DFT results

Formula & Space group & System & Method & Remark & Highest zone-center phonon frequency [cm-1] \\
\hline
fluorite-type ScH₂ & Fm-3m & +2% biaxial strain parallel to (001) & r²SCAN & without LO-TO splitting & 1213 \\
Ca₃PCl₃ perovskite & - & [110]–[001] shear strain: +2.4% & GGA-PBEsol & without LO-TO splitting & 278 \\